PBEsol ΔSCF on r²SCAN+rVV10 geometries run on hydroxylated (001) surface of monoclinic ZrO2 with 7.5 bridging OH groups per nm², O atom (in C9H21O3Ti; bonded to C and Ti; one of 2 alike) of the adsorbed product of the step O-H* + Ti(OiPr)4 → O-Ti(OiPr)3* + iPrOH, at a coverage of 0.93/nm² (remark: not checked against measurements; the product may have lower forms) finished: core-level O 1s binding-energy shift (relative to O bonded to C and Ti in gaseous Ti(OiPr)4) = -0.53 eV
r²SCAN ΔSCF on r²SCAN+rVV10 geometries run on a-InGaZnO4 functionalized with OH at 6.9 groups/nm², O atom (in C5H8InO3; bonded to C and In; one of 2 alike) of the adsorbed product of the step O-In(acac)2* + H2O → O-In(OH)(acac)* + Hacac (earlier: In(acac)3 binds at O-H and loses acac as Hacac), at a coverage of 0.86/nm² (remark: its lab check passed, but had no case like this; one small patch, and a learned potential made the glass; the surface is metastable, as it has a lower form; the product may have lower forms) finished: core-level O 1s binding-energy shift (relative to the substrate's own line) = 1.69 eV, initial-state part of the O 1s shift (relative to the substrate's own line) = 0.80 eV, final-state (screening) part of the O 1s shift (relative to the substrate's own line) = 0.89 eV
HSE06 ΔSCF on r²SCAN+rVV10 geometries run on hydroxylated alpha-phase Al2O3 (0001) with 15.3 × 10¹⁴ bridging OH groups per cm², O atom (in a molecule with no bond to the surface; bonded to C and Si; accepting 2 H bonds from O) of intact adsorbed SiMe3(OEt), at a coverage of 0.73/nm² (remark: not checked against measurements) finished: core-level O 1s binding-energy shift (relative to O bonded to C and Si in gaseous SiMe3(OEt)) = -0.53 eV
LAK ΔSCF on r²SCAN geometries run on amorphous In-Zn mixed oxide with a molar In-to-Zn ratio of 1:1, O atom (neighbours In at 2.03 Å (which has 5 O), In at 2.07 Å (6 O), In at 2.14 Å (6 O); 3.11 Å from the defect) at an O vacancy with one H 4.2 Å away (charge +1; as H on metal; the missing O was bonded to 3 In and 1 Zn; the metals nearest to the vacant site are In at 2.0 Å, In at 2.3 Å, In at 2.5 Å, Zn at 2.6 Å and Zn at 2.6 Å) (remark: not checked against measurements; a learned potential made the glass; without the cell's charged background, about 0.2 eV higher per unit of positive charge) finished: core-level O 1s binding-energy shift (relative to its element's mean in the defect-free film) = -0.29 eV
PBEsol ΔSCF on r²SCAN geometries run on zirconium(IV) silicate (space group I41/amd), vacancy–H complex (V(Zr)–H(i)), charge -3, atom: O with 1 Si at 1.59 Å and 1 Zr at 2.06 Å, 2.2 Å from the defect (remark: such values missed their lab check) finished: core-level O 1s binding-energy shift (relative to the perfect crystal) = -1.94 eV
HSE06 ΔSCF run on amorphous Al2O3 on an amorphous InGa3Zn2O8 substrate, O atom (bonded to 3 Ga at 1.89 to 2.09 Å and 1 In at 2.41 Å; 2.3 Å from the defect's centre; 6.5 Å into the amorphous InGa3Zn2O8 from the interface) at an O vacancy (charge 0; 6.5 Å into the amorphous InGa3Zn2O8 from the interface) in a stack (remark: atoms' shifts narrowly missed their lab check; one small model of the interface) finished: core-level O 1s binding-energy shift (relative to the mean line inside the amorphous InGa3Zn2O8 without the defect) = 0.30 eV
PBEsol ΔSCF on HSE06 geometries run on amorphous La2O3 on an amorphous HfO2 substrate, O atom (bonded to 3 La at 2.29 to 2.57 Å; 2.2 Å from the defect's centre; 5.2 Å into the amorphous La2O3 from the interface) at an O vacancy (charge +2; 3.5 Å into the amorphous La2O3 from the interface) in a stack (remark: atoms' shifts narrowly missed their lab check; one small model of the interface; includes a wider rearrangement of the stack) finished: core-level O 1s binding-energy shift (relative to the same atom without the defect) = 0.18 eV, initial-state part of the O 1s shift (relative to the same atom without the defect) = 0.26 eV, final-state (screening) part of the O 1s shift (relative to the same atom without the defect) = -0.08 eV
r²SCAN ΔSCF on r²SCAN+rVV10 geometries run on clean β-Si3N4(0001) surface, O atom (bonded to C, and to Si of the surface; O-C 1.33 Å, O-surface Si 1.71 Å; one of 2 alike) of intact adsorbed dicobalt hexacarbonyl tert-butylacetylene, at a coverage of 0.67/nm² (remark: not checked against measurements; the surface is metastable, as it has a lower form; partly dissociated, with a bond stretched by over 18%; at best metastable, as a reacted form is lower; a bond of the surface opens; less sure, as electrons probably drifted into a level that the hole pulls down) finished: core-level O 1s binding-energy shift (relative to O bonded to C in gaseous CCTBA) = -1.93 eV, final-state (screening) part of the O 1s shift (relative to O bonded to C in gaseous CCTBA) = -1.16 eV
HSE06 ΔSCF on r²SCAN+rVV10 geometries run on Si(100)-(2×1) with the dangling bond of every dimer atom saturated by one Cl, O atom (in CH2O; bonded to C, and to Si of the surface) of reacted HCHO (inserted into a surface Si-Si bond), at a coverage of 0.85/nm² (remark: not checked against measurements; other products may be lower) finished: core-level O 1s binding-energy shift (relative to O bonded to C in gaseous HCHO) = -2.08 eV
HSE06 ΔSCF run on Si(001)–Si4O5N2 interface, O atom (bonded to 2 Si at 1.61 to 1.64 Å with an angle of 147°; 2.4 Å from the defect's centre; 0.6 Å into the amorphous Si4O5N2 from the interface) at a regular Si-Si bond with added F (charge 0; spin moment 1 μB; 0.9 Å into the Si from the interface) in a stack (remark: atoms' shifts narrowly missed their lab check; one small model of the interface; the mean of any spin-split line; a bond of the stack has broken) finished: core-level O 1s binding-energy shift (relative to the same atom without the defect) = -0.04 eV
r²SCAN ΔSCF run on amorphous In-Ga-Zn oxide (In:Ga:Zn = 1:3:6), O atom (of a hydroxyl; neighbours Ga at 1.92 Å (which has 3 O), Zn at 2.09 Å (4 O), Zn at 2.11 Å (4 O); H at 0.984 Å; 0.98 Å from the defect) at an O vacancy holding two H (charge +2; as one H on metal and a hydroxyl; the missing O was bonded to 1 Ga and 3 Zn; nearest metals Ga at 1.6 Å, Zn at 2.1 Å, Zn at 2.1 Å, Zn at 2.6 Å and In at 3.4 Å) (remark: a learned potential made the glass; without the cell's charged background, about 0.2 eV higher per unit of positive charge) finished: core-level O 1s binding-energy shift (relative to its element's mean in the defect-free film) = 2.09 eV
r²SCAN ΔSCF on r²SCAN+rVV10 geometries run on amorphous SiO2 with 4.1 OH per nm², O atom (in a molecule with no bond to the surface; bonded to C and Si; one of 2 alike) of intact adsorbed (3-aminopropyl)triethoxysilane, coverage 0.69 per nm² (remark: not checked against measurements; one small patch, and a learned potential made the glass; the surface is metastable, as it has a lower form) finished: core-level O 1s binding-energy shift (relative to O bonded to C and Si in gaseous APTES) = 0.42 eV
PBEsol ΔSCF on HSE06 geometries run on amorphous Al2O3 on (-201) β-Ga2O3, O atom (bonded to 3 Al at 1.71 to 1.95 Å; 2.1 Å from the defect's centre; 0.9 Å into the amorphous Al2O3 from the interface) at an O vacancy (charge +2; 1.9 Å into the amorphous Al2O3 from the interface) in a stack (remark: atoms' shifts narrowly missed their lab check; one small model of the interface; the glass has partly ordered) finished: core-level O 1s binding-energy shift (relative to the same atom without the defect) = 1.09 eV, initial-state part of the O 1s shift (relative to the same atom without the defect) = 1.25 eV, final-state (screening) part of the O 1s shift (relative to the same atom without the defect) = -0.16 eV
r²SCAN ΔSCF run on amorphous In-Ga oxide (In:Ga = 1:1), O atom (neighbours Ga at 1.83 Å (which has 4 O), Ga at 1.88 Å (4 O), In at 2.18 Å (6 O); 2.45 Å from the defect) at interstitial H (charge -1; as H on metal; nearest metals Ga at 1.5 Å, Ga at 2.6 Å, Ga at 2.9 Å, In at 2.9 Å and Ga at 3.0 Å) (remark: not checked against measurements; a learned potential made the glass; usually not the lowest form at this charge; includes a lasting rearrangement of the glass; without the cell's charged background, about 0.2 eV higher per unit of positive charge) finished: core-level O 1s binding-energy shift (relative to its element's mean in the defect-free film) = -0.38 eV
r²SCAN ΔSCF on HSE06 geometries run on Al2O3 on Al0.25Ga0.75N(0001), O atom (bonded to 4 Al at 1.89 to 2.03 Å; 2.3 Å from the defect's centre; 3.1 Å into the amorphous Al2O3 from the interface at the N face (000-1) of Al0.25Ga0.75N) at an O vacancy (charge +2; 1.7 Å into the amorphous Al2O3 from the interface at the N face (000-1) of Al0.25Ga0.75N) in a stack (remark: atoms' shifts narrowly missed their lab check; one small model of the interface; the glass has partly ordered; includes a wider rearrangement of the stack) finished: core-level O 1s binding-energy shift (relative to the same atom without the defect) = 1.81 eV
r²SCAN ΔSCF on HSE06 geometries run on amorphous HfO2 on amorphous Al2O3, O atom (bonded to 3 Al at 1.77 to 1.92 Å; 4.6 Å from the defect's centre; 2.5 Å into the amorphous Al2O3 from the interface) at an O vacancy (charge +2; 0.1 Å into the amorphous Al2O3 from the interface) in a stack (remark: atoms' shifts narrowly missed their lab check; one small model of the interface; includes a wider rearrangement of the stack; atoms move off their sites; a lower structure may be missing) finished: core-level O 1s binding-energy shift (relative to the same atom without the defect) = 1.17 eV
HSE06 ΔSCF on r²SCAN geometries run on amorphous Ga-Zn oxide (Ga:Zn = 1:2), O atom (neighbours Ga at 1.87 Å (which has 4 O), Zn at 1.96 Å (4 O), Zn at 2.03 Å (4 O), Zn at 2.12 Å (4 O); 2.69 Å from the defect) at an O vacancy (charge +2; the missing O was bonded to 1 Ga and 2 Zn; nearest metals Zn at 2.3 Å, Zn at 2.6 Å, Ga at 2.9 Å, Zn at 3.1 Å and Zn at 3.1 Å) (remark: not checked against measurements; a learned potential made the glass; without the cell's charged background, about 0.2 eV higher per unit of positive charge) finished: core-level O 1s binding-energy shift (relative to its element's mean in the defect-free film) = 0.69 eV
r²SCAN ΔSCF run on m-hafnium(IV) oxide, Sn–Y complex (Sn(Hf)–Y(Hf)), charge -1, atom: O with 1 Sn at 1.99 Å, 1 Hf at 2.08 Å and 1 Y at 2.19 Å, 2.0 Å from the defect (remark: such values missed their lab check) finished: core-level O 1s binding-energy shift (relative to the same site in the perfect crystal) = -0.38 eV, core-level O 1s binding-energy shift (relative to the mean over O's sites in the perfect crystal) = -0.63 eV, initial-state part of the O 1s shift (relative to the same site in the perfect crystal) = -0.37 eV, final-state (screening) part of the O 1s shift (relative to the same site in the perfect crystal) = -0.01 eV
HSE06 ΔSCF run on orthorhombic Hf0.5Zr0.5O2(100) film on an amorphous SiO2 substrate, O atom (bonded to 1 Si at 1.63 Å, 1 Zr at 2.15 Å and 1 Hf at 2.24 Å; 2.8 Å from the defect's centre; at the interface) at an O vacancy (charge -2; 0.4 Å into the orthorhombic Hf0.5Zr0.5O2 from the interface) in a stack (remark: atoms' shifts narrowly missed their lab check; one small model of the interface; the alloy is an ordered stand-in) finished: core-level O 1s binding-energy shift (relative to the mean line inside the orthorhombic Hf0.5Zr0.5O2 without the defect) = -0.19 eV
LAK ΔSCF on r²SCAN geometries run on amorphous mixed oxide of indium, gallium and zinc in the atomic proportions 1:2:1, O atom (neighbours Ga at 1.80 Å (which has 4 O), Ga at 1.97 Å (5 O), Zn at 2.03 Å (4 O), Zn at 2.49 Å (5 O); 2.17 Å from the defect) at an O vacancy (charge +2; the missing O was bonded to 2 Ga and 2 Zn; nearest metals Ga at 2.1 Å, Zn at 2.2 Å, Zn at 2.5 Å, Ga at 2.6 Å and Ga at 3.4 Å) (remark: not checked against measurements; a learned potential made the glass; without the cell's charged background, about 0.2 eV higher per unit of positive charge) finished: core-level O 1s binding-energy shift (relative to its element's mean in the defect-free film) = 0.43 eV
r²SCAN ΔSCF run on zinc monoxide, Ag–Ga complex (Ag(Zn)–Ga(Zn)), charge 0, atom: O with 1 Ga at 1.82 Å, 2 Zn at 1.96 to 1.97 Å and 1 Ag at 2.37 Å, 1.8 Å from the defect (remark: such values missed their lab check) finished: core-level O 1s binding-energy shift (relative to the perfect crystal) = 0.07 eV, initial-state part of the O 1s shift (relative to the perfect crystal) = 0.06 eV, final-state (screening) part of the O 1s shift (relative to the perfect crystal) = 0.01 eV
HSE06 ΔSCF on r²SCAN geometries run on amorphous mixed oxide of indium, gallium and zinc in the atomic proportions 1:3:2, O atom (of a hydroxyl; neighbours Ga at 1.98 Å (which has 3 O), Ga at 2.14 Å (5 O), In at 2.26 Å (5 O); H at 0.973 Å; 0.97 Å from the defect) at interstitial H (charge -1; as a hydroxyl; nearest metals Ga at 2.4 Å, Ga at 2.7 Å, Ga at 2.7 Å, Zn at 2.7 Å and Zn at 2.7 Å) (remark: a learned potential made the glass; metals trap two of the electrons, and in HSE06 such forms are almost never as stable as charge +1; includes a lasting rearrangement of the glass; without the cell's charged background, about 0.2 eV higher per unit of positive charge) finished: core-level O 1s binding-energy shift (relative to its element's mean in the defect-free film) = 1.58 eV
LAK ΔSCF on r²SCAN geometries run on orthorhombic Hf0.5Zr0.5O2 MIM structure with W(001) electrodes, O atom (bonded to 2 Hf at 2.09 to 2.10 Å and 2 Zr at 2.16 to 2.49 Å; 2.4 Å from the defect's centre; 3.5 Å into the orthorhombic Hf0.5Zr0.5O2 from the electrode's outer plane that the polarization points towards) at an O vacancy (4.1 Å into the orthorhombic Hf0.5Zr0.5O2 from the electrode's outer plane that the polarization points towards) in a stack (remark: atoms' shifts narrowly missed their lab check; one small model of the interface; the shift's zero is unsure by a few tenths of an eV) finished: core-level O 1s binding-energy shift (relative to the mean line 3 to 5.5 Å from the metal in the orthorhombic Hf0.5Zr0.5O2 without the defect) = 0.20 eV
LAK ΔSCF on r²SCAN geometries run on amorphous In-Ga-Zn oxide (In:Ga:Zn = 2:1:2), O atom (of those within 4 Å) whose 1s level changes most at an O vacancy (charge +2) (remark: not checked against measurements; a learned potential made the glass; without the cell's charged background, about 0.2 eV higher per unit of positive charge; some sites include a lasting rearrangement of the glass) finished: core-level O 1s binding-energy shift (relative to its element's mean in the defect-free film, mean over the 3 sites where it's bonded to 3 In and 1 Zn) = 0.53 eV, core-level O 1s binding-energy shift (relative to its element's mean in the defect-free film, mean over the 4 sites where it's bonded to 1 In, 1 Ga and 1 Zn) = 0.83 eV
HSE06 ΔSCF on r²SCAN geometries run on amorphous In-Ga mixed oxide with a molar In-to-Ga ratio of 1:5, O atom (neighbours Ga at 1.95 Å (which has 3 O), Ga at 2.00 Å (5 O), In at 2.10 Å (3 O), In at 2.58 Å (5 O); 2.59 Å from the defect) at an O vacancy holding one H (charge -1; as H on metal; the missing O was bonded to 1 In and 2 Ga; nearest metals In at 1.8 Å, Ga at 2.0 Å, Ga at 2.2 Å, Ga at 3.3 Å and Ga at 3.5 Å) (remark: not checked against measurements; a learned potential made the glass; metals trap two of the electrons, and in HSE06 such forms are almost never as stable as charge +1; without the cell's charged background, about 0.2 eV higher per unit of positive charge) finished: core-level O 1s binding-energy shift (relative to its element's mean in the defect-free film) = -0.21 eV
HSE06 ΔSCF on r²SCAN geometries run on amorphous In-Zn mixed oxide with a molar In-to-Zn ratio of 2:1, O atom (neighbours Zn at 2.08 Å (which has 5 O), In at 2.11 Å (6 O), In at 2.11 Å (5 O), In at 2.50 Å (6 O)), pristine, quenched model 5 (remark: not checked against measurements; a learned potential made the glass) finished: core-level O 1s binding-energy shift (relative to its element's mean in the defect-free film) = -0.04 eV
PBEsol ΔSCF on HSE06 geometries run on Si(001)–HfO2 interface, O atom (bonded to 2 Hf at 1.96 to 1.99 Å with an angle of 128°; 4.0 Å from the defect's centre; 2.4 Å into the amorphous HfO2 from the interface) at an O vacancy (charge 0; 3.2 Å into the amorphous HfO2 from the interface) in a stack (remark: atoms' shifts narrowly missed their lab check; one small model of the interface) finished: core-level O 1s binding-energy shift (relative to the same atom without the defect) = 0.05 eV, initial-state part of the O 1s shift (relative to the same atom without the defect) = 0.17 eV, final-state (screening) part of the O 1s shift (relative to the same atom without the defect) = -0.12 eV
r²SCAN ΔSCF run on amorphous In-Ga mixed oxide with a molar In-to-Ga ratio of 2:1, O atom (neighbours In at 2.08 Å (which has 5 O), In at 2.18 Å (6 O), In at 2.18 Å (6 O), In at 2.25 Å (6 O)), pristine, quenched model 4 (remark: not checked against measurements; a learned potential made the glass) finished: core-level O 1s binding-energy shift (relative to its element's mean in the defect-free film) = 0.41 eV
r²SCAN ΔSCF run on rhombohedral LaAlO3 (space group R-3c), Hf on Al's site next to a vacancy of Al, charge -2, atom: O with 1 Al at 1.80 Å and 4 La at 2.38 to 2.73 Å, 2.1 Å from the defect (remark: such values missed their lab check) finished: core-level O 1s binding-energy shift (relative to the perfect crystal) = -1.13 eV, initial-state part of the O 1s shift (relative to the perfect crystal) = -0.95 eV, final-state (screening) part of the O 1s shift (relative to the perfect crystal) = -0.18 eV
HSE06 ΔSCF on r²SCAN geometries run on amorphous form of Ga2O3, O atom (neighbours Ga at 1.87 Å (which has 4 O), Ga at 1.87 Å (4 O), Ga at 2.10 Å (4 O); 2.22 Å from the defect) at an O vacancy holding one H (charge -1; as H on metal; the missing O was bonded to 3 Ga; nearest metals Ga at 2.0 Å, Ga at 2.0 Å, Ga at 2.6 Å, Ga at 2.7 Å and Ga at 3.0 Å) (remark: not checked against measurements; a learned potential made the glass; metals trap two of the electrons; without the cell's charged background, about 0.2 eV higher per unit of positive charge) finished: core-level O 1s binding-energy shift (relative to its element's mean in the defect-free film) = -0.72 eV
r²SCAN ΔSCF run on amorphous mixed oxide of indium, gallium and zinc in the atomic proportions 1:4:1, O atom (of a hydroxyl; neighbours Ga at 1.93 Å (which has 4 O), In at 2.21 Å (5 O); H at 0.974 Å; 0.97 Å from the defect) at interstitial H (charge +1; as a hydroxyl; nearest metals Ga at 2.4 Å, Ga at 2.6 Å, In at 2.6 Å, Zn at 2.8 Å and In at 3.3 Å) (remark: a learned potential made the glass; includes a lasting rearrangement of the glass; without the cell's charged background, about 0.2 eV higher per unit of positive charge) finished: core-level O 1s binding-energy shift (relative to its element's mean in the defect-free film) = 1.62 eV
PBEsol ΔSCF on r²SCAN+rVV10 geometries run on bare Pt(111), O atom (in CH2O; bonded to C, and to 2 Pt of the surface) of the adsorbed product of the step OMe* → H2C=O* + H* (earlier: OMe is adsorbed alone), coverage 0.94 per nm² (remark: not checked against measurements; the program warned about the relaxation's electronic state; the product may have lower forms) finished: core-level O 1s binding-energy shift (relative to O bonded to H and C in gaseous MeOH, after adding the adsorbate-free surface's work function) = -2.81 eV